We ran r²SCAN+rVV10 on Rb2PuSnSe4 (P2/m) and found that its average QTAIM atomic volume of Rb is 28.7 Å3, its average QTAIM atomic volume of Pu is 21.0 Å3, its average QTAIM atomic volume of Sn is 23.1 Å3 and its average QTAIM atomic volume of Se is 37.0 Å3.

We ran r2SCAN meta-GGA on Ca2 Ge2 Pd5 Sn1 (P4/mbm, no. 127) and found that its average QTAIM atomic volume of Ca is 13.3 Å3, its average QTAIM atomic volume of Pd is 21.2 Å3, its average QTAIM atomic volume of Sn is 19.8 Å3 and its average QTAIM atomic volume of Ge is 16.1 Å3.

We ran r2SCAN meta-GGA on Ca1 Ga2 Ir1 Rh1 (P4/nmm, no. 129) and found that its average QTAIM atomic volume of Ca is 13.4 Å3, its average QTAIM atomic volume of Rh is 21.0 Å3, its average QTAIM atomic volume of Ir is 27.2 Å3 and its average QTAIM atomic volume of Ga is 14.5 Å3.

When Sr8Mg3FeMo4O24 (C2/m) is calculated with r²SCAN+U, the average QTAIM atomic volume of Sr is 15.8 Å3, the average QTAIM atomic volume of Mg is 4.5 Å3, the average QTAIM atomic volume of Fe is 8.5 Å3, the average QTAIM atomic volume of Mo is 8.2 Å3 and the average QTAIM atomic volume of O is 13.1 Å3.

We ran r2SCAN meta-GGA on Bi2 Pd6 Pt1 (C2/m, no. 12) and found that its average QTAIM atomic volume of Pd is 16.3 Å3, its average QTAIM atomic volume of Pt is 19.0 Å3 and its average QTAIM atomic volume of Bi is 18.5 Å3.

When Co1 Rh1 Si1 Ti1 (F4̄3m, no. 216) is calculated with r2SCAN meta-GGA, the average QTAIM atomic volume of Ti is 8.8 Å3, the average QTAIM atomic volume of Co is 12.0 Å3, the average QTAIM atomic volume of Rh is 17.4 Å3 and the average QTAIM atomic volume of Si is 13.2 Å3.

We ran r²SCAN+rVV10 on C17H12N2O3 (Cc) and found that its average QTAIM atomic volume of C is 9.9 Å3, its average QTAIM atomic volume of H is 5.3 Å3, its average QTAIM atomic volume of O is 17.0 Å3 and its average QTAIM atomic volume of N is 14.6 Å3.

We ran r2SCAN meta-GGA on B4 Nb1 Ti1 (Immm, no. 71) and found that its average QTAIM atomic volume of Ti is 8.4 Å3, its average QTAIM atomic volume of Nb is 11.3 Å3 and its average QTAIM atomic volume of B is 8.4 Å3.